Computed values

1. rutile TiO2 with 1 Ti replaced by Lu and 1 O by F in a supercell of 16 formula units, most stable of the configurations tested, unstressed, monoclinic Cm, axes as in ideal rutile with a ≤ b: GGA-PBEsol (remark: not checked against measurements; the rutile cell can't hold a distortion that may lower it; undoped rutile TiO2 comes out much too soft; includes local shifts around the defects) mean polar displacement of Ti along a 0.017 Å, mean polar displacement of Ti along b 0.017 Å, mean polar displacement of Ti along c 0.007 Å
2. perovskite-phase SrTiO3 with Ca occupying 6 of the Sr sites and Hf occupying 6 of the Ti sites in 8 formula units, single SQS, zero stress, space group P1, pseudocubic axes with a ≤ b ≤ c: r2SCAN+rVV10 (remark: not checked against measurements; the perovskite cell's tilts and polarity may come from its cation order; omits the quantum motion that keeps real SrTiO3 non-polar; includes local shifts around the defects) mean polar displacement of Ti along a 0.041 Å, mean polar displacement of Ti along b 0.035 Å, mean polar displacement of Ti along c 0.124 Å
3. rutile TiO2 with 4 Sb for Ti and 1 Ti vacancy in 12 formula units, lowest arrangement found, stress-free, space group Pmm2, the ideal rutile cell's axes a ≤ b: GGA-PBEsol (remark: not checked against measurements; the rutile cell can't hold a distortion that may lower it; its symmetry isn't settled; undoped rutile TiO2 comes out much too soft; includes local shifts around the defects) mean polar displacement of Ti along a 0.000 Å, mean polar displacement of Ti along b 0.000 Å, mean polar displacement of Ti along c 0.056 Å
4. 24-formula-unit anatase TiO2 cell containing 2 Ga_Ti and 1 oxygen vacancy (V_O), most stable configuration found, fully relaxed, Pm symmetry, ideal anatase axes, a ≤ b: r2SCAN+rVV10 (remark: not checked against measurements; an anion lies between two sites, so this means little; includes local shifts around the defects) mean polar displacement of Ti along a 0.000 Å, mean polar displacement of Ti along b 0.026 Å, mean polar displacement of Ti along c 0.018 Å, ionic polarization from formal charges 5.6 μC/cm²
5. perovskite-phase BaTiO3 with Ca occupying 1 of the Ba sites and Zr occupying 1 of the Ti sites in 8 formula units, single SQS, zero stress, space group R3m, pseudocubic axes a ≤ b ≤ c: GGA-PBEsol (remark: not checked against measurements; includes local shifts around the defects) mean polar displacement of Ti along a 0.108 Å, mean polar displacement of Ti along b 0.108 Å, mean polar displacement of Ti along c 0.108 Å
6. CaTiO3–CaZrO3 perovskite superlattice with (001) orientation, stress-free P21 phase, 1 cation planes alternating with 1, pseudocubic frame with a ≤ b: r2SCAN+rVV10 (remark: not checked against measurements) mean polar displacement of Ti along a 0.094 Å, mean polar displacement of Ti along b 0.000 Å, mean polar displacement of Ti along c 0.000 Å
7. (Sb, Li) co-doped rutile TiO2 with 3 Sb and 1 Li on Ti sites in 16 formula units, most stable ordering identified (C2), optimized at zero stress, undistorted rutile axes labeled so that a ≤ b: DFT-LDA (remark: not checked against measurements; the rutile cell can't hold a distortion that may lower it; undoped rutile TiO2 comes out much too soft; includes local shifts around the defects) mean polar displacement of Ti along a 0.000 Å, mean polar displacement of Ti along b 0.000 Å, mean polar displacement of Ti along c 0.005 Å, ionic polarization from formal charges 0.7 μC/cm²
8. perovskite BaTiO3 with 1 Zn for Ti and 2 La for Ba in 8 formula units, lowest arrangement found, stress-free, space group Cm, pseudocubic axes a ≤ b ≤ c: DFT-LDA (remark: not checked against measurements; includes local shifts around the defects) mean polar displacement of Ti along a 0.008 Å, mean polar displacement of Ti along b 0.077 Å, mean polar displacement of Ti along c 0.077 Å